First-principles data

Formula, System, Theory, C-H bond length in the transition state (breaking bond) [Å], H-O bond length in the transition state (forming bond) [Å], "Rigid-slab imaginary frequency at the first-order saddle point, given as a positive number [cm^-1]", net Bader charge of the adsorbate at the transition state [e], ZPE correction to the forward barrier [eV]
cyclo[CCH2CH2CHCHCH2CH2CH]* + O* → cyclo[CCCH2CH2CHCHCH2CH2]* + OH* on Ir(100), -, rev-vdW-DF2, 1.32, 1.32, 1224, -0.76, -0.07
reaction Rh(acac)(cod)* + O* → Rh(CH3C(O)CHC(CH2)O)(cod)* + OH* on Rh(111) precovered with 5.1 O per nm², "1.57 nm² cell, acac: acetylacetonate, cod: 1,5-cyclooctadiene", rev-vdW-DF2, 1.42, 1.18, 1119, -0.60, -0.14